DFT results

- V₃Se₄ (space group C2/m, monoclinic), spin-paired calculation: LAK (remark: doubtful: it includes the strain energy of another functional's geometry) energy relative to the ferromagnetic start 323.7 meV per V atom
- VMg₂O₄ (space group Fd3̄m, cubic), AFM, alternating (001) planes: PBEsol+U (remark: doubtful: it includes the strain energy of another functional's geometry) energy relative to the ferromagnetic start 54.00 meV per V atom
- NbV3O8 (space group Cm), spins alternating (010) planes: PBE (remark: doubtful: it includes the strain energy of another functional's geometry) energy relative to the ferromagnetic start 21.58 meV per V atom
- VTaO₄ (space group Cmmm, orthorhombic), spin-paired calculation: PBE energy relative to the ferromagnetic start 497.4 meV per V atom
- VWO₄ (space group P2₁/c, monoclinic), AFM, alternating (001) planes: PBE+U (remark: doubtful: it includes the strain energy of another functional's geometry) energy relative to the ferromagnetic start 196.2 meV per V atom
- VSnTe4 (space group P3m1), spins alternating (0001) planes: LDA (remark: doubtful: it includes the strain energy of another functional's geometry) energy relative to the ferromagnetic start -0.06 meV per V atom
- VHfS₄ (space group C2/m, monoclinic), spin-paired calculation: PBE (remark: doubtful: it includes the strain energy of another functional's geometry) energy relative to the ferromagnetic start 126.5 meV per V atom
- α-VSO₅ (space group P4/n, tetragonal), spin-paired calculation: BLYP (remark: doubtful: it includes the strain energy of another functional's geometry) energy relative to the ferromagnetic start 389.8 meV per V atom
- V₂WNbS₈ (space group P6̄m2, hexagonal), spin-paired calculation: LDA (remark: doubtful: it includes the strain energy of another functional's geometry) energy relative to the ferromagnetic start -13.68 meV per V atom
- TaVSe₄ (space group P6̄m2, hexagonal), spin-paired calculation: PBE (remark: doubtful: it includes the strain energy of another functional's geometry) energy relative to the ferromagnetic start 93.53 meV per V atom
- Hf3VCN3 (space group Amm2), spins alternating (100) planes: optB88-vdW (remark: doubtful: it includes the strain energy of another functional's geometry) energy relative to the ferromagnetic start 32.24 meV per V atom
- A15 vanadium-gallium, AFM, alternating (111) planes: WC (remark: doubtful: it includes the strain energy of another functional's geometry) energy relative to the ferromagnetic start 1.35 meV per V atom
- V2Sn2S7Se (space group Cm), no spin: revPBE (remark: doubtful: it includes the strain energy of another functional's geometry) energy relative to the ferromagnetic start 47.59 meV per V atom
- cubic VPbO₃ (space group Pm3̄m, cubic), spin-paired calculation: revPBE (remark: doubtful: it includes the strain energy of another functional's geometry) energy relative to the ferromagnetic start 19.97 meV per V atom
- CsVBr3 (space group P63/mmc), no spin: r2SCAN (remark: doubtful: it includes the strain energy of another functional's geometry) energy relative to the ferromagnetic start 1899 meV per V atom
- calcite-type VBO3 (space group R-3c), spins alternating (0001) planes: rSCAN (remark: doubtful: it includes the strain energy of another functional's geometry) energy relative to the ferromagnetic start 37.03 meV per V atom
- V₂W₂Se₃Te₅ (space group P3m1, trigonal), spin-paired calculation: PBEsol (remark: doubtful: it includes the strain energy of another functional's geometry) energy relative to the ferromagnetic start 42.94 meV per V atom
- V2STe2 (space group P-6m2), spins alternating (0001) planes: TPSS (remark: doubtful: it includes the strain energy of another functional's geometry) energy relative to the ferromagnetic start 0.27 meV per V atom
- VZrS₄ (space group Pc, monoclinic), spin-paired calculation: PBE (remark: doubtful: it includes the strain energy of another functional's geometry) energy relative to the ferromagnetic start 245.5 meV per V atom
- SnVS₄ (space group P3m1, trigonal), spin-paired calculation: PBE+D3(BJ) energy relative to the ferromagnetic start 134.7 meV per V atom
- V₂Al₃As₃ (space group R32, rhombohedral), spin-paired calculation: MS2 (remark: doubtful: it includes the strain energy of another functional's geometry) energy relative to the ferromagnetic start 253.5 meV per V atom
- V₂ZrHfS₈ (space group P2/m, monoclinic), spin-paired calculation: LDA (VWN) (remark: doubtful: it includes the strain energy of another functional's geometry) energy relative to the ferromagnetic start -26.05 meV per V atom
- HfNbV2O8 (space group P2), no spin: PBE energy relative to the ferromagnetic start 369.8 meV per V atom